## tetragonal As2Mg2SeSn (I-4m2), temperature: 300, mass of: Mg, mass: 65.4
Boltzmann equation in PET-MAD, on a structure that the potential relaxed and DFT didn't, with Mg's mass set to 65.4 results
average lattice thermal conductivity at 300 K from the Boltzmann transport equation (machine-learned potential, mass of one element changed): 13.61 W/mK
phonon thermal conductivity κ_ph in the best heat-conducting direction at 300 K with the mass of one atomic species altered (Boltzmann transport, machine learning interatomic potential): 15.43 W/mK
smallest principal value of the MLIP-based BTE lattice thermal conductivity tensor at 300 K with the mass of one element artificially altered: 9.96 W/mK
ratio of κ_ph along the most conductive direction to that along the least conductive at 300 K with one element assigned a different mass (Boltzmann transport, ML force field): 1.55
average isotopically pure lattice thermal conductivity at 300 K (BTE, machine-learning potential, atomic mass of one element changed): 14.21 W/mK
mean frequency-normalised phonon broadening at 300 K from Boltzmann transport using an ML force field with one element's atomic mass artificially changed: 0.74 %

## MgTiSb2O8 (Cmm2), temperature: 300, grain: 20, mass of: Ti, mass: 121.8
Boltzmann equation in PET-MAD, on a structure that the potential relaxed and DFT didn't, with Ti's mass set to 121.8 results
average lattice thermal conductivity at 300 K from the Boltzmann transport equation (machine-learned potential, mass of one element changed): 17.44 W/mK
phonon thermal conductivity κ_ph in the best heat-conducting direction at 300 K with the mass of one atomic species altered (Boltzmann transport, machine learning interatomic potential): 19.86 W/mK
smallest principal value of the MLIP-based BTE lattice thermal conductivity tensor at 300 K with the mass of one element artificially altered: 13.71 W/mK
ratio of κ_ph along the most conductive direction to that along the least conductive at 300 K with one element assigned a different mass (Boltzmann transport, ML force field): 1.45
average isotopically pure lattice thermal conductivity at 300 K (BTE, machine-learning potential, atomic mass of one element changed): 17.76 W/mK
mean frequency-normalised phonon broadening at 300 K from Boltzmann transport using an ML force field with one element's atomic mass artificially changed: 1.05 %

## NiPtS2 (Pmmm), temperature: 300, mass of: S, mass: 79.0
Boltzmann equation in PET-MAD, on a structure that the potential relaxed and DFT didn't, with S's mass set to 79 results
average lattice thermal conductivity at 300 K from the Boltzmann transport equation (machine-learned potential, mass of one element changed): 31.42 W/mK
phonon thermal conductivity κ_ph in the best heat-conducting direction at 300 K with the mass of one atomic species altered (Boltzmann transport, machine learning interatomic potential): 38.06 W/mK
smallest principal value of the MLIP-based BTE lattice thermal conductivity tensor at 300 K with the mass of one element artificially altered: 23.49 W/mK
ratio of κ_ph along the most conductive direction to that along the least conductive at 300 K with one element assigned a different mass (Boltzmann transport, ML force field): 1.62
average isotopically pure lattice thermal conductivity at 300 K (BTE, machine-learning potential, atomic mass of one element changed): 32.24 W/mK
mean frequency-normalised phonon broadening at 300 K from Boltzmann transport using an ML force field with one element's atomic mass artificially changed: 0.42 %

## tetragonal CuGaS8Zn6 (P-42m), temperature: 300, mass of: S, mass: 9.0
Boltzmann equation in PET-MAD, on a structure that the potential relaxed and DFT didn't, with S's mass set to 9 results
average lattice thermal conductivity at 300 K from the Boltzmann transport equation (machine-learned potential, mass of one element changed): 16.85 W/mK
phonon thermal conductivity κ_ph in the best heat-conducting direction at 300 K with the mass of one atomic species altered (Boltzmann transport, machine learning interatomic potential): 18.25 W/mK
smallest principal value of the MLIP-based BTE lattice thermal conductivity tensor at 300 K with the mass of one element artificially altered: 16.15 W/mK
ratio of κ_ph along the most conductive direction to that along the least conductive at 300 K with one element assigned a different mass (Boltzmann transport, ML force field): 1.13
average isotopically pure lattice thermal conductivity at 300 K (BTE, machine-learning potential, atomic mass of one element changed): 17.52 W/mK
mean frequency-normalised phonon broadening at 300 K from Boltzmann transport using an ML force field with one element's atomic mass artificially changed: 1.22 %

## HfMo3O8 (P3m1), temperature: 300, mass of: Hf, mass: 47.9
Boltzmann equation in PET-MAD, on a structure that the potential relaxed and DFT didn't, with Hf's mass set to 47.9 results
average lattice thermal conductivity at 300 K from the Boltzmann transport equation (machine-learned potential, mass of one element changed): 14.27 W/mK
phonon thermal conductivity κ_ph in the best heat-conducting direction at 300 K with the mass of one atomic species altered (Boltzmann transport, machine learning interatomic potential): 16.05 W/mK
smallest principal value of the MLIP-based BTE lattice thermal conductivity tensor at 300 K with the mass of one element artificially altered: 10.72 W/mK
ratio of κ_ph along the most conductive direction to that along the least conductive at 300 K with one element assigned a different mass (Boltzmann transport, ML force field): 1.50
average isotopically pure lattice thermal conductivity at 300 K (BTE, machine-learning potential, atomic mass of one element changed): 14.65 W/mK
mean frequency-normalised phonon broadening at 300 K from Boltzmann transport using an ML force field with one element's atomic mass artificially changed: 1.15 %

## rhombohedral Li2MoO4 (R-3), temperature: 300, mass of: Li, mass: 63.5
Boltzmann equation in PET-MAD, on a structure that the potential relaxed and DFT didn't, with Li's mass set to 63.5 results
average lattice thermal conductivity at 300 K from the Boltzmann transport equation (machine-learned potential, mass of one element changed): 2.27 W/mK
phonon thermal conductivity κ_ph in the best heat-conducting direction at 300 K with the mass of one atomic species altered (Boltzmann transport, machine learning interatomic potential): 2.91 W/mK
smallest principal value of the MLIP-based BTE lattice thermal conductivity tensor at 300 K with the mass of one element artificially altered: 1.95 W/mK
ratio of κ_ph along the most conductive direction to that along the least conductive at 300 K with one element assigned a different mass (Boltzmann transport, ML force field): 1.49
average isotopically pure lattice thermal conductivity at 300 K (BTE, machine-learning potential, atomic mass of one element changed): 2.30 W/mK
mean frequency-normalised phonon broadening at 300 K from Boltzmann transport using an ML force field with one element's atomic mass artificially changed: 3.20 %

## tetragonal CdGa2P4Si (I-42m), temperature: 300, mass of: Si, mass: 118.7
Boltzmann equation in PET-MAD, on a structure that the potential relaxed and DFT didn't, with Si's mass set to 118.7 results
average lattice thermal conductivity at 300 K from the Boltzmann transport equation (machine-learned potential, mass of one element changed): 25.98 W/mK
phonon thermal conductivity κ_ph in the best heat-conducting direction at 300 K with the mass of one atomic species altered (Boltzmann transport, machine learning interatomic potential): 27.27 W/mK
smallest principal value of the MLIP-based BTE lattice thermal conductivity tensor at 300 K with the mass of one element artificially altered: 23.40 W/mK
ratio of κ_ph along the most conductive direction to that along the least conductive at 300 K with one element assigned a different mass (Boltzmann transport, ML force field): 1.17
average isotopically pure lattice thermal conductivity at 300 K (BTE, machine-learning potential, atomic mass of one element changed): 27.69 W/mK
mean frequency-normalised phonon broadening at 300 K from Boltzmann transport using an ML force field with one element's atomic mass artificially changed: 0.47 %

## orthorhombic MnO6Pt3 (Cmmm), temperature: 300, mass of: Mn, mass: 220.0
Boltzmann equation in PET-OMat, on a structure that the potential relaxed and DFT didn't, with Mn's mass set to 220 results
average lattice thermal conductivity at 300 K from the Boltzmann transport equation (machine-learned potential, mass of one element changed): 21.93 W/mK
phonon thermal conductivity κ_ph in the best heat-conducting direction at 300 K with the mass of one atomic species altered (Boltzmann transport, machine learning interatomic potential): 30.86 W/mK
smallest principal value of the MLIP-based BTE lattice thermal conductivity tensor at 300 K with the mass of one element artificially altered: 14.94 W/mK
ratio of κ_ph along the most conductive direction to that along the least conductive at 300 K with one element assigned a different mass (Boltzmann transport, ML force field): 2.07
average isotopically pure lattice thermal conductivity at 300 K (BTE, machine-learning potential, atomic mass of one element changed): 22.11 W/mK
mean frequency-normalised phonon broadening at 300 K from Boltzmann transport using an ML force field with one element's atomic mass artificially changed: 0.68 %

## rhombohedral Au6HgP6Si22 (R-3), temperature: 300, mass of: Au, mass: 28.0
Boltzmann equation in PET-MAD, on a structure that the potential relaxed and DFT didn't, with Au's mass set to 28 results
average lattice thermal conductivity at 300 K from the Boltzmann transport equation (machine-learned potential, mass of one element changed): 15.25 W/mK
phonon thermal conductivity κ_ph in the best heat-conducting direction at 300 K with the mass of one atomic species altered (Boltzmann transport, machine learning interatomic potential): 18.52 W/mK
smallest principal value of the MLIP-based BTE lattice thermal conductivity tensor at 300 K with the mass of one element artificially altered: 13.62 W/mK
ratio of κ_ph along the most conductive direction to that along the least conductive at 300 K with one element assigned a different mass (Boltzmann transport, ML force field): 1.36
average isotopically pure lattice thermal conductivity at 300 K (BTE, machine-learning potential, atomic mass of one element changed): 15.46 W/mK
mean frequency-normalised phonon broadening at 300 K from Boltzmann transport using an ML force field with one element's atomic mass artificially changed: 0.70 %

## Na2AgCu3O6 (C2/m), temperature: 300, mass of: Ag, mass: 23.0
Boltzmann equation in PET-MAD, on a structure that the potential relaxed and DFT didn't, with Ag's mass set to 23 results
average lattice thermal conductivity at 300 K from the Boltzmann transport equation (machine-learned potential, mass of one element changed): 11.85 W/mK
phonon thermal conductivity κ_ph in the best heat-conducting direction at 300 K with the mass of one atomic species altered (Boltzmann transport, machine learning interatomic potential): 29.15 W/mK
smallest principal value of the MLIP-based BTE lattice thermal conductivity tensor at 300 K with the mass of one element artificially altered: 2.99 W/mK
ratio of κ_ph along the most conductive direction to that along the least conductive at 300 K with one element assigned a different mass (Boltzmann transport, ML force field): 9.74
average isotopically pure lattice thermal conductivity at 300 K (BTE, machine-learning potential, atomic mass of one element changed): 11.94 W/mK
mean frequency-normalised phonon broadening at 300 K from Boltzmann transport using an ML force field with one element's atomic mass artificially changed: 2.10 %

## cubic Hg2Ni3O8Te (P4332), temperature: 300, mass of: Hg, mass: 112.4
Boltzmann equation in PET-OMat, on a structure that the potential relaxed and DFT didn't, with Hg's mass set to 112.4 results
remark: without scattering by spins
average lattice thermal conductivity at 300 K from the Boltzmann transport equation (machine-learned potential, mass of one element changed): 1.30 W/mK
phonon thermal conductivity κ_ph in the best heat-conducting direction at 300 K with the mass of one atomic species altered (Boltzmann transport, machine learning interatomic potential): 1.30 W/mK
smallest principal value of the MLIP-based BTE lattice thermal conductivity tensor at 300 K with the mass of one element artificially altered: 1.30 W/mK
ratio of κ_ph along the most conductive direction to that along the least conductive at 300 K with one element assigned a different mass (Boltzmann transport, ML force field): 1.00
average isotopically pure lattice thermal conductivity at 300 K (BTE, machine-learning potential, atomic mass of one element changed): 1.31 W/mK
a-axis phonon thermal conductivity κ_ph at T = 300 K (Boltzmann transport, machine-learned force field, one element's mass artificially changed): 1.30 W/mK

## HfGe2O6 (P42/mnm), temperature: 300, grain: 20, mass of: Hf, mass: 72.6
Boltzmann equation in PET-MAD, on a structure that the potential relaxed and DFT didn't, with Hf's mass set to 72.6 results
average lattice thermal conductivity at 300 K from the Boltzmann transport equation (machine-learned potential, mass of one element changed): 16.13 W/mK
phonon thermal conductivity κ_ph in the best heat-conducting direction at 300 K with the mass of one atomic species altered (Boltzmann transport, machine learning interatomic potential): 19.84 W/mK
smallest principal value of the MLIP-based BTE lattice thermal conductivity tensor at 300 K with the mass of one element artificially altered: 14.28 W/mK
ratio of κ_ph along the most conductive direction to that along the least conductive at 300 K with one element assigned a different mass (Boltzmann transport, ML force field): 1.39
average isotopically pure lattice thermal conductivity at 300 K (BTE, machine-learning potential, atomic mass of one element changed): 16.42 W/mK
mean frequency-normalised phonon broadening at 300 K from Boltzmann transport using an ML force field with one element's atomic mass artificially changed: 1.50 %

## orthorhombic Al4As4HgTe (Imm2), temperature: 300, mass of: Al, mass: 9.0
Boltzmann equation in PET-MAD, on a structure that the potential relaxed and DFT didn't, with Al's mass set to 9 results
average lattice thermal conductivity at 300 K from the Boltzmann transport equation (machine-learned potential, mass of one element changed): 2.81 W/mK
average isotopically pure lattice thermal conductivity at 300 K (BTE, machine-learning potential, atomic mass of one element changed): 2.83 W/mK
mean frequency-normalised phonon broadening at 300 K from Boltzmann transport using an ML force field with one element's atomic mass artificially changed: 3.14 %
relative coherence contribution to the lattice thermal conductivity at 300 K (BTE, machine-learned potential, mass of one element modified): 5.02 %
four-phonon scattering fraction for heat-carrying phonons at 300 K (BTE, MLIP, one element's mass changed): 14.2 %
Λ_50 at 300 K (phonon BTE, MLIP, mass of one element changed): 12.3 nm